Computed values

h-BN, complex formed by Be replacing B and Be replacing B, at the measured lattice, charge 0, spin 1, about C1 symmetry
functional: DFT-HSE06
total spin population on the B atoms: -0.02 electrons
total spin population on the Be atoms: 0.02 electrons
total spin population on the N atoms: 1.99 electrons